1. Ni2GeSi (P21/m), Zn substituting for Si, 1 in 8: DFT-PBEsol ΔE_sub 0.85 eV
2. trigonal SiSSe (P3m1), sheet, 2 layers: DFT (LDA) (remark: doubtful) CBM depth below vacuum 5.44 eV
3. cubic Mg3P2 (1 1 1) surface (Pn-3m), 6.9 Å film: revPBE+D3 (remark: doubtful: it includes the strain energy of another functional's geometry) surface energy 0.67 J m-2
4. tetragonal SnPb3SeTe3 (1 1 0) surface (P4/mmm), 6.4 Å film: DFT-PBE ionisation energy 4.32 eV
5. GeSiO4 (I41md), (110) surface, 8.6 Å film: SCAN ionisation energy 8.93 eV
6. FeSi, (10-10) film, about 7 Å thick: DFT-PBE cell length a 2.753 Å, unit-cell parameter b 7.035 Å, mean distance to the closest neighbouring atom 2.334 Å, geometric thickness (center to center of the outermost atoms) 6.265 Å
7. AlGaInAs3, (100) film, about 8 Å thick ({100} on the underlying tetragonal axes), with P for the outermost As: DFT-PBEsol CBM depth below vacuum 4.20 eV
8. L10 NiFe (P4/mmm): DFT-PBE ρ × λ (directional average) 7.212 10⁻¹⁶ Ω m², ρλ perpendicular to the c-axis 6.857 10⁻¹⁶ Ω m², product of resistivity and electron mean free path along the c direction 8.047 10⁻¹⁶ Ω m²